First-principles data

When layered hexagonal ScN is calculated with LDA, the G_VRH is 73.49 GPa, the Hill-averaged Young's modulus is 194.3 GPa and the Poisson's ratio from the Hill-averaged bulk and shear moduli is 0.322.